Calculated properties

We ran DFT-LDA on gamma-tin(II) fluoride (+3% strain applied along the [001] axis) and found that its orientationally averaged effective hole mass (harmonic average) is 1.857 m₀. When orthorhombic SnPbGe<sub>2</sub> (Pmn2<sub>1</sub>) (-2% equibiaxial strain in (001)) is calculated with r2SCAN meta-GGA, the longest Pb–X distance (X = first-shell neighbor) is 2.725 angstrom and the ε<sub>⊥</sub> (normal to the (001) plane) is 1.851 %. When orthorhombic Na<sub>5</sub>LiS<sub>6</sub> (Amm2) is calculated with DFT (PBE), the orientationally averaged effective hole mass (harmonic average) is 1.009 m₀. We ran DFT (PBE) on rhombohedral ZrHf<sub>3</sub>C<sub>4</sub> (R-3m) and found that its formation energy from the elements is -0.99 eV atom⁻¹. When orthorhombic PdNi (Pmmn) (ferromagnetic (010) sheets with alternating magnetization) is calculated with DFT (PBE) (remark: doubtful), the D(E) averaged from about 0.4 eV below to about 0.4 eV above E<sub>F</sub> is 1.938 states/eV per atom. We ran SevenNet-0 (machine-learned potential) on monoclinic Nb<sub>3</sub>WO<sub>8</sub> (C2/m) (+0.75% strain applied along the [010] axis) (remark: doubtful: it relaxed to a cell whose proportions differ from the given one's by over 8%) and found that its energy difference ΔE with respect to the unstrained lattice is 0.214 meV atom⁻¹ and its σ (uniaxial, tension positive) is 0.772 GPa. We ran PET-OMAD-S (machine-learned potential) on tetragonal BaSrBi<sub>6</sub> (P4/mmm) (-3% strain applied along the [100] axis) and found that its V/N is 31.4 Å^3/atom. We ran DFT (PBE) on tetragonal ZnMnF<sub>4</sub> (P4/mmm) and found that its calculated density is 4.756 g/cc, its average nearest-neighbour interatomic distance is 2.223 angstrom, its cell parameter a is 3.642 angstrom, its length of lattice vector c is 5.167 angstrom and its average distance from the Zn site to its 8 nearest neighbors is 2.217 angstrom. When rhombohedral In<sub>5</sub>As<sub>3</sub>Sb<sub>2</sub> (R3m) is calculated with DFT (PBEsol), the V/N is 31.3 Å^3/atom. When tetragonal ZrHfO<sub>4</sub> (I4<sub>1</sub>/a) is calculated with DFT-LDA (remark: doubtful), the orientationally averaged effective hole mass (harmonic average) is 1.166 m₀. When rhombohedral MnNiSe<sub>2</sub> (R-3m) is calculated with optB88-vdW (remark: doubtful), the formation energy from the elements is -0.26 eV atom⁻¹. When trigonal Na<sub>2</sub>PdC<sub>2</sub> (P-3m1) (-2% equibiaxial strain in (0001)) is calculated with DFT (PBE) (remark: doubtful), the orientationally averaged effective hole mass (harmonic average) is 0.823 m₀. We ran EAM (force field) on tetragonal Ag<sub>2</sub>CuAl<sub>9</sub> (P4/mmm) (+1.6% equibiaxial strain in (001)) and found that its V/N is 16.5 Å^3/atom. When rhombohedral In<sub>3</sub>Ga<sub>3</sub>AlP<sub>7</sub> (R3m) is calculated with r2SCAN+D3(BJ), the calculated minimum direct band gap is 1.083 eV. We ran DFT (PBE) on MgZn5Sb4 (P-42m) and found that its V/N is 26.5 Å^3/atom. We ran r2SCAN meta-GGA on MnSnNSb (P3m1) (remark: doubtful: it includes the strain energy of another functional's geometry) and found that its formation energy from the elements is 0.19 eV atom⁻¹. We ran GFN1-xTB (tight binding) on a 2D slab of molybdenum(IV) sulfide (strained -1.2% along both in-plane axes) and found that its calculated minimum direct band gap is 1.563 eV. We ran PET-MAD-S 1.6 (machine-learned potential) on Sn5Si3 (Cm) (+2.25% shear strain between [010] and [001]) and found that its energy difference ΔE with respect to the unstrained lattice is 1.329 meV atom⁻¹ and its shear stress σ<sub>s</sub> is 0.643 GPa. We ran rSCAN on HfO2 (P42/nmc) (at 8 GPa) and found that its m<sub>e</sub>* is 0.77 m₀. We ran r2SCAN meta-GGA on tetragonal Re<sub>2</sub>AgGa (P4/mmm) (P = 2 GPa) and found that its ΔV/V<sub>0</sub> is -0.883 %. When Pt4GeSi3 (P21) is calculated with SCAN (remark: doubtful: it includes the strain energy of another functional's geometry), the formation energy from the elements is -0.76 eV atom⁻¹. We ran MACE-MPA-0 (machine-learned potential) on intermetallic Pd3AgCoIn (P3m1, trigonal) and found that its lowest zone-center optical phonon frequency (negative if imaginary) is 71.14 cm-1. We ran r2SCAN meta-GGA on ZrGeSi2O8 (C2/m) (+2.4% biaxial strain in the (001) plane, other dimensions held) and found that its orientationally averaged effective hole mass (harmonic average) is 1.568 m₀, its energy difference ΔE with respect to the unstrained lattice is 19.69 meV atom⁻¹ and its mean biaxial stress (tension positive) is 13.89 GPa. We ran DFT (PBEsol) on rhombohedral MnNi<sub>4</sub> (R-3m) and found that its V/N is 10.3 Å^3/atom. When a 2D slab of gallium(II) sulfide (in-plane uniaxial ε = +6%, ⊥ shortest lattice translation, other dimensions kept constant) is calculated with PET-OMAD-S (machine-learned potential), the energy difference ΔE with respect to the unstrained lattice is 23.18 meV atom⁻¹ and the 2D uniaxial stress σ (positive in tension) is 4.264 N/m. We ran HSE06+D3(BJ) on monoclinic Cu<sub>4</sub>ClI<sub>3</sub> (Cm) (P = 0.5 GPa) and found that its calculated minimum direct band gap is 2.313 eV. We ran DFT (PBEsol) on LiCuZr4Sb6 (I-42m) (-1% uniaxial strain along [110]) and found that its cell parameter a is 5.519 angstrom, its length of lattice vector c is 17.11 angstrom, its calculated density is 7.432 g/cc, its average nearest-neighbour interatomic distance is 2.857 angstrom, its minimum first-shell distance around Li is 2.760 angstrom and its longest Li–X distance (X = first-shell neighbor) is 3.056 angstrom. We ran DFT (PBE) on InAgTe2 (P-421m) (+1.5% biaxial strain in the (100) plane) and found that its energy difference ΔE with respect to the unstrained lattice is 1.702 meV atom⁻¹ and its mean biaxial stress (tension positive) is 0.606 GPa. We ran DFT (PBEsol) on tetragonal BaFBr (P4/nmm) (same cell size and shape as BaFCl) and found that its orientationally averaged effective hole mass (harmonic average) is 0.973 m₀. When orthorhombic MgZn<sub>3</sub>O<sub>4</sub> (Amm2) (-3% strain applied along the [010] axis) is calculated with rigid-ion Morse (force field), the V/N is 12.1 Å^3/atom. When TiZr2NbSi4 (Pmmm) is calculated with PET-MAD-S 1.6 (machine-learned potential) (remark: without LO-TO splitting), the highest phonon wavenumber at q = 0 (without LO–TO splitting) is 364 cm-1. We ran DFT (PBEsol) on orthorhombic Mn<sub>4</sub>Fe<sub>4</sub>CO (Pmmm) and found that its formation energy from the elements is -0.02 eV atom⁻¹.